freestanding (112)-oriented tetragonal Hf0.5Zr0.5O2 (P42/nmc) thin film with a thickness of 8 cation layers, indices defined for lattice constants 3.6, 3.6, 5.2 Å, hafnium and zirconium occupying alternate planes, double-sided adsorption with 1 NH3 per side in a 37 Å² cell by r²SCAN+rVV10 (remark: not checked against measurements; it may have no barrier to the lower form; sensitive to the arrangement of H; only metastable) -> cation interlayer distance d_7,8, counted from the higher-vacuum-level face 1.660 angstrom